Calculations on a C atom (bonded to H, N and 2 C; one of 2 alike) of intact adsorbed SiH3(NiPr2) on clean C54-TiSi₂(001) (0.64 nm⁻² coverage) with r2SCAN+rVV10 (remark: the thin slab distorts; the surface is metastable, as it has a lower form; a bond of the surface opens) yield a bond length d(C-H) of 1.10 Å, a bond length d(C-N) of 1.48 Å, a bonded C–C distance of 1.53 Å and a vertical distance above the highest heavy atom of the adsorbate-free surface of 4.4 Å.
Calculations on a C atom (in C11H10Co2O5; bonded to H, C and 2 Co) of the adsorbed product of the step CCTBA → CO* + C11H10Co2O5* (CCTBA dissociates at its Co-C bond) on pristine Al(111) (0.91 nm⁻² coverage) with r2SCAN+rVV10 (remark: the product may have lower forms) yield a bond length d(C-H) of 1.08 Å, a bonded C–C distance of 1.33 Å, a C-Co bond length (min) of 1.93 Å, a largest bond length d(C–Co) of 1.99 Å and a vertical distance above the highest heavy atom of the adsorbate-free surface of 4.3 Å.
With r2SCAN+rVV10, we obtain for a C atom (in C5H7O2; bonded to 3 H and C; one of 2 alike) of reacted acetylacetone (enol) (split into C5H7O2 (on Al) and H (on O)) on hydroxyl-covered α-Al₂O₃(11̄02) bearing 4.1 bridging and 4.1 terminal OH per nm² (0.82 nm⁻² coverage) (remark: other products may be lower) a bond length d(C-H) of 1.09 Å, a bonded C–C distance of 1.51 Å and a vertical distance above the highest heavy atom of the adsorbate-free surface of 2.5 Å.
With r2SCAN+rVV10, we obtain for a C atom (in C5H7O2, which has no bond to the surface; bonded to 3 H and C; one of 2 alike) of reacted acetylacetone (enol) (split into C5H7O2 (with no bond to the surface) and H (on O)) on hydroxylated MgO(111), with 13.1 bridging OH per nm² (coverage 1.09 per nm²) (remark: other products may be lower) a bond length d(C-H) of 1.09 Å, a bonded C–C distance of 1.51 Å and a vertical distance above the highest heavy atom of the adsorbate-free surface of 3.8 Å.
With r2SCAN+rVV10, we obtain for a C atom (bonded to 3 H and N; one of 3 alike) of intact adsorbed NMe3 on amorphous SiO₂ surface at a coverage of 4.1 F atoms per nm² (0.69 nm⁻² coverage) (remark: one small patch, and a learned potential made the glass; the surface is metastable, as it has a lower form) a bond length d(C-H) of 1.09 Å, a bond length d(C-N) of 1.48 Å and a vertical distance above the highest heavy atom of the adsorbate-free surface of 2.0 Å.
Calculations on a C atom (bonded to 3 H and N; one of 2 alike) of intact adsorbed HNMe2 on bare m-HfO₂(1̄11) surface (0.76 nm⁻² coverage) with r2SCAN+rVV10 yield a bond length d(C-H) of 1.09 Å, a bond length d(C-N) of 1.47 Å and a vertical distance above the highest heavy atom of the adsorbate-free surface of 2.1 Å.
Calculations on a C atom (bonded to H, 2 C and Co; one of 5 alike) of intact adsorbed CoCp(CO)2 on clean β-Si₃N₄(0001) surface (0.67 nm⁻² coverage) with r2SCAN+rVV10 (remark: the surface is metastable, as it has a lower form) yield a bond length d(C-H) of 1.08 Å, a bonded C–C distance of 1.43 Å, a bond length d(C-Co) of 2.07 Å and a vertical distance above the highest heavy atom of the adsorbate-free surface of 3.0 Å.
Calculations on a C atom (in CH3In; bonded to 3 H and In) of reacted InMe3 (split into CH3In (on Co and Si), CH3 (on Co and Si) and CH3 (on Si)) on (111)-oriented CoSi₂ with a bare surface ending in the atomic planes Si, Co, Si (0.91 nm⁻² coverage) with r2SCAN+rVV10 (remark: other products may be lower) yield a bond length d(C-H) of 1.09 Å, a bond length d(C-In) of 2.16 Å and a vertical distance above the highest heavy atom of the adsorbate-free surface of 3.7 Å.
With r2SCAN+rVV10, we obtain for a C atom (bonded to 3 H and C) of intact adsorbed EtOH on clean Si(111)-(2×2) adatom–rest-atom surface (0.65 nm⁻² coverage) (remark: the real surface's full reconstruction is left out) a bond length d(C-H) of 1.09 Å, a bonded C–C distance of 1.50 Å and a vertical distance above the highest heavy atom of the adsorbate-free surface of 2.7 Å.
With r2SCAN+rVV10, we obtain for a C atom (in C4H11NSi; bonded to 2 H, N and C; one of 2 alike) of reacted SiH3(NEt2) (split into C4H11NSi (on Ir and O), OH (with O from the slab, with no bond to the surface) and H (on Ir)) on Ir(111), with a quarter layer of O in fcc hollows (2×2) (coverage 0.98 per nm²) (remark: other products may be lower) a bond length d(C-H) of 1.09 Å, a bond length d(C-N) of 1.50 Å, a bonded C–C distance of 1.52 Å and a vertical distance above the highest heavy atom of the adsorbate-free surface of 1.8 Å.
Calculations on a C atom (bonded to H, 2 C and Pt) of intact adsorbed Pt(MeCp)Me3 on bare Rh(111) (coverage 1.01 per nm²) with r2SCAN+rVV10 (remark: partly dissociated, with a bond stretched by over 18%) yield a bond length d(C-H) of 1.10 Å, a shortest C-C bond distance of 1.50 Å, a maximum C–C bond length of 1.52 Å, a bond length d(C-Pt) of 2.20 Å and a vertical distance above the highest heavy atom of the adsorbate-free surface of 2.6 Å.
With r2SCAN+rVV10, we obtain for a C atom (in C5H7O2; bonded to H and 2 C) of reacted acetylacetone (enol) (split into C5H7O2 (on Zr) and H (on O)) on bare monoclinic ZrO2(001) (coverage 0.93 per nm²) (remark: the surface is metastable, as it has a lower form; other products may be lower) a bond length d(C-H) of 1.08 Å, a shortest C-C bond distance of 1.39 Å, a maximum C–C bond length of 1.40 Å and a vertical distance above the highest heavy atom of the adsorbate-free surface of 2.6 Å.
With r2SCAN+rVV10, we obtain for a C atom (in C2H5S; bonded to 3 H and C) of reacted EtSH (split into C2H5S (on Ni) and H (on Ni)) on pristine Ni(111) (1.20 nm⁻² coverage) (remark: other products may be lower) a bond length d(C-H) of 1.09 Å, a bonded C–C distance of 1.51 Å and a vertical distance above the highest heavy atom of the adsorbate-free surface of 3.4 Å.
Calculations on a C atom (bonded to H and 2 C, and to 2 W of the surface; one of 3 alike) of intact adsorbed HfCp(NMe2)3 on bare W(110) (coverage 0.88 per nm²) with r2SCAN+rVV10 (remark: partly dissociated, with a bond stretched by over 18%) yield a bond length d(C-H) of 1.09 Å, a shortest C-C bond distance of 1.49 Å, a maximum C–C bond length of 1.51 Å, a shortest C(adsorbate)–W(surface) bond length of 2.34 Å, a longest C–W bond length to the surface of 2.47 Å and a vertical distance above the highest heavy atom of the adsorbate-free surface of 2.0 Å.
With r2SCAN+rVV10, we obtain for a C atom (in C9H17HfN2; bonded to H, 2 C and Hf; one of 5 alike) of reacted HfCp(NMe2)3 (split into C9H17HfN2 (on Ge) and C2H6N (on Si)) on buckled-dimer Si₀.₅Ge₀.₅(100)p(2×2) surface without adsorbates (0.82 nm⁻² coverage) (remark: one random arrangement of the alloy; other products may be lower) a bond length d(C-H) of 1.08 Å, a shortest C-C bond distance of 1.41 Å, a maximum C–C bond length of 1.42 Å, a bond length d(C-Hf) of 2.48 Å and a vertical distance above the highest heavy atom of the adsorbate-free surface of 1.7 Å.
Calculations on a C atom (in C12H30HfN3; bonded to 3 H and C; one of 6 alike) of reacted Hf(NEt2)4 (split into C12H30HfN3 (on O) and C4H10N (on Mo)) on Mo(110), with half a layer of O in threefold hollows (2×1) (coverage 0.55 per nm²) with r2SCAN+rVV10 (remark: other products may be lower) yield a bond length d(C-H) of 1.09 Å, a bonded C–C distance of 1.52 Å and a vertical distance above the highest heavy atom of the adsorbate-free surface of 2.9 Å.
Calculations on a C atom (bonded to H, 2 C and Ru; one of 4 alike) of intact adsorbed tricarbonyl(1,3-cyclohexadiene)ruthenium on pristine Co(0001) (1.19 nm⁻² coverage) with r2SCAN+rVV10 yield a bond length d(C-H) of 1.09 Å, a shortest C-C bond distance of 1.42 Å, a maximum C–C bond length of 1.51 Å, a bond length d(C-Ru) of 2.26 Å and a vertical distance above the highest heavy atom of the adsorbate-free surface of 3.8 Å.
Calculations on a C atom (in C5H7O2, which has no bond to the surface; bonded to 3 H and C; one of 2 alike) of reacted acetylacetone (enol) (split into C5H7O2 (with no bond to the surface) and H (on N)) on AlN(101̄0) surface with every topmost Al capped by one NH₂ and every topmost N by one H (1.08 nm⁻² coverage) with r2SCAN+rVV10 (remark: other products may be lower) yield a bond length d(C-H) of 1.09 Å, a bonded C–C distance of 1.51 Å and a vertical distance above the highest heavy atom of the adsorbate-free surface of 2.8 Å.
With r2SCAN+rVV10, we obtain for a C atom (bonded to H, 2 C and Ru; one of 5 alike) of intact adsorbed RuCp2 on clean (010) face of orthorhombic NiSi (Pnma, shortest axis b) (0.89 nm⁻² coverage) (remark: the thin slab distorts; the surface is metastable, as it has a lower form; partly dissociated, with a bond stretched by over 18%) a bond length d(C-H) of 1.08 Å, a shortest C-C bond distance of 1.42 Å, a maximum C–C bond length of 1.43 Å, a bond length d(C-Ru) of 2.21 Å and a vertical distance above the highest heavy atom of the adsorbate-free surface of 2.9 Å.
Calculations on a C atom (bonded to 2 H, C and Si) of intact adsorbed (3-aminopropyl)triethoxysilane on bare Cu(111) (coverage 0.67 per nm²) with r2SCAN+rVV10 yield a bond length d(C-H) of 1.10 Å, a bonded C–C distance of 1.53 Å, a bond length d(C-Si) of 1.85 Å and a vertical distance above the highest heavy atom of the adsorbate-free surface of 3.6 Å.
Calculations on a C atom (bonded to H, 2 C and Hf; one of 5 alike) of intact adsorbed HfCp(NMe2)3 on bare GaAs(110) (coverage 0.74 per nm²) with r2SCAN+rVV10 yield a bond length d(C-H) of 1.08 Å, a bonded C–C distance of 1.42 Å, a bond length d(C-Hf) of 2.50 Å and a vertical distance above the highest heavy atom of the adsorbate-free surface of 3.2 Å.
With r2SCAN+rVV10, we obtain for a C atom (in C14H18Ru; bonded to H, 2 C and Ru; one of 4 alike) of reacted Ru(EtCp)2 (rearranged) on bare Ru(0001) (coverage 0.99 per nm²) (remark: other products may be lower) a bond length d(C-H) of 1.08 Å, a shortest C-C bond distance of 1.42 Å, a maximum C–C bond length of 1.43 Å, a bond length d(C-Ru) of 2.28 Å and a vertical distance above the highest heavy atom of the adsorbate-free surface of 3.4 Å.